Computed values

With transition-state theory on r²SCAN+rVV10, we obtain for the reaction O-H* + MoO2Br2 → O-MoO2Br* + HBr at a full inhibitor layer of (dimethylamino)trimethylsilane (bound by SiMe3(NMe2) + H* → SiC3H9* + C2H7N; 2.7 per nm²), less one molecule per cell, on amorphous Al₂O₃ surface with an OH density of 7.2 nm⁻² (1.11 nm² supercell, gas pressure 10 Pa) (remark: not checked against measurements; one patch of a glass that a learned potential made; the slab has a lower form; with estimated vibrations) an Ea(from adsorbed state, 400 °C) in the Arrhenius rate law of 0.67 eV, a log₁₀ of the Arrhenius prefactor for the surface reaction starting from the adsorbed state, in s⁻¹, at 400 °C of 13.2, a log10 of the forward rate constant from the adsorbed state (s⁻¹) at 400 °C of 8.2, a log10 of the reverse rate constant in s⁻¹ at 400 °C of 12.5, an Arrhenius activation energy for product desorption into the gas phase at 400 °C of 0.32 eV and a base-10 logarithm of the Arrhenius A factor for release of the gaseous product from the surface, in s⁻¹, at 400 °C of 14.8.
With DFT (r2SCAN), we obtain for a pair made of a F interstitial defect and a F interstitial defect (Fᵢ–Fᵢ) in 4H-carborundum (4H, q = 0) (remark: such values missed their lab check) an initial-state C 1s core-level shift (CLS) in binding energy vs. pristine bulk, mean over 2 atoms 3.2 Å from the defect centre of 0.24 eV, a C 1s binding energy shift relative to defect-free bulk in the initial-state approximation (single atom 3.5 Å from the defect centre) of -0.04 eV and a C 1s binding energy shift relative to defect-free bulk in the initial-state approximation (single atom 3.6 Å from the defect centre) of 0.17 eV.
Calculations on the aqueous oxidation of the Si-Si bond of SiH3-SiH3 (a cluster model of silicon) by H2O2 with HCl (3 more explicit waters, c(etchant) = 1 mol/L, etchant preassembled, oxidation in one step) with B3LYP-D4/C-PCM (remark: this method missed its lab check) yield a rise in G at 25 °C evaluated between the same two points as the ωB97M-V barrier of 122.7 kJ/mol.
With r²SCAN+SOC, we obtain for L12 Cu3Au (Pm-3m) (r2SCAN structure) a ρ₀λ product (constant mean free path approximation) of 9.75 ×10⁻¹⁶ Ω m².